When Ba2SrSb2 (space group P-3m1) is calculated with HSE06, the computed band gap is 0.77 eV. We ran HSEsol on HfTiS2Se2 (space group P2/m) (lattice parameters set to HfZrS2Se2 values) and found that its computed band gap is 0.94 eV. We ran HSE06+D3(BJ) on C8H16N2O8S2 (space group P-1) (external pressure of 4 GPa) and found that its computed band gap is 4.42 eV. When La3Mg4Lu (space group P4/mmm) (+2.25% biaxial strain in the (001) plane) is calculated with PBEsol, the computed band gap is 0.00 eV.